DFT results

Compound	Space group	System	Theory	Remark	Result
Ag9Cu(110) surface	P4/m	d_slab = 4.5 Å	HISS	doubtful: it includes the strain energy of another functional's geometry	γ_surf 0.99 J m-2
CuPd2Sc	-	film with its surfaces parallel to the (100) planes, film thickness ca. 10 Å, Miller indices {110} in the underlying tetragonal lattice, Au substitution at the outermost Cu positions	DFT-HSE06	-	work function 3.83 eV
Mo2S3Se	-	two-dimensional structure	DFT (LDA)	doubtful	electron affinity 4.57 eV
CaPS3	C2/m	two-dimensional structure, 1-layer	PET-MAD-S 1.6+D3(BJ) (machine-learned potential)	-	cleaving energy 0.23 J m-2
Hf2S4Se2Ti	Cm	-	HSE06+D3	-	mean atomic volume 22.6 Å³/atom
Al3Fe4V	P4/mmm	neutral vanadium vacancy (Vac_V), supercell size: 32 atoms	DFT-r2SCAN	doubtful	density of states within about 0.4 eV of the Fermi energy 0.792 states/eV per atom; spin polarization P close to the Fermi level 23.36 %; total spin moment ms of the cell 5.204 μB; largest single-site spin moment (m_max) 2.022 μB
BaPb6Pd2Sr	Amm2	-	DFT-r2SCAN	-	density of states within about 0.4 eV of the Fermi energy 0.373 states/eV per atom; SrPdPb3–BaPdPb3 mixing energy (I4mm endmembers as reference) 0.400 meV per atom
C4MoTaZr2	R3m	-	SevenNet-l3i5 (machine-learned potential)	-	elastic modulus C44 172.9 GPa; polycrystalline Poisson's ratio ν (Hill average) 0.279; speed of sound (longitudinal, polycrystalline) 7.229 km/s; transverse acoustic velocity vT in polycrystalline form 4.003 km/s; Debye temperature from elastic constants 580.9 K
Ge2N8Si3Sn	Imm2	neutral N vacancy (V_N) (next to 1 Ge and 3 Si), 28-site supercell, all Δμ = 0 relative to the elemental phases	N12	doubtful: it includes the strain energy of another functional's geometry	ΔEf 3.78 eV
CuNiV2	C2/m	-	N12	doubtful: it includes the strain energy of another functional's geometry	E_form 0.04 eV/atom
Al4Co2Ir(0001) surface	R-3m	d_slab = 6.5 Å	HSE12s	doubtful: it includes the strain energy of another functional's geometry	γ_surf 1.98 J m-2
NaAlSn2O6	R3	-	SevenNet-0 (machine-learned potential)	-	mean atomic volume 11.6 Å³/atom
CaMn2O6Sn	R3	Ga atom occupying a Sn lattice site (Ga_Sn), substituted fraction x = 1/4	DFT-PBEsol	-	substitution energy -0.62 eV
HfPdAgIn	F-43m	-	DFT-PBEsol	-	density of states within about 0.4 eV of the Fermi energy 0.392 states/eV per atom
AlAu4Sn3Sr2	P-4m2	La atom occupying a Sr lattice site (La_Sr), substituted fraction x = 1/6	PET-OMat-S (machine-learned potential)	-	substitution energy -0.43 eV
CuAl2-type NiTa2	I4/mcm	Ge atom occupying a Ni lattice site (Ge_Ni), substituted fraction x = 1/8	DFT-HSE06	-	substitution energy -0.89 eV
InAlSe2	R3m	(11-20) surface, 3.7 Å film	HISS	-	calculated energy gap 1.55 eV
Ge3Hf4SiTi2	Cm	-	DFT-HSE06	-	calculated energy gap 0.00 eV
damiaoite (In2Pt)	-	Ga atom occupying an In lattice site (Ga_In), substituted fraction x = 1/16	r2SCAN+SOC	-	density of states within about 0.4 eV of the Fermi energy 0.408 states/eV per atom
NiRu4Zr5(110) surface	P4/mmm	d_slab = 6.8 Å	DFT-HSE06	doubtful: it includes the strain energy of another functional's geometry	γ_surf 2.20 J m-2
Ag3CuGe4P4S4	R3m	-	DFT-HSE06	doubtful: it includes the strain energy of another functional's geometry	E_form -0.17 eV/atom
GeRh2(100) surface	Pnma	d_slab = 10.8 Å	DFT-r2SCAN	-	⟨dNN⟩ 2.477 angstrom; vertical distance between the film's topmost and bottommost nuclei 10.23 angstrom; minimum nearest-neighbour distance 2.422 angstrom
Co7Ge6Hf4	Im-3m	vanadium atom occupying a Co lattice site (6-fold site), doped with 14.3% vanadium	rMGGAC	doubtful: the average over energy may be far from the value at the Fermi level itself, and can even change the other way	density of states within about 0.4 eV of the Fermi energy 0.704 states/eV per atom
AlCr3MnSe8Zn	R3m	-	DFT-r2SCAN	-	E_form -0.90 eV/atom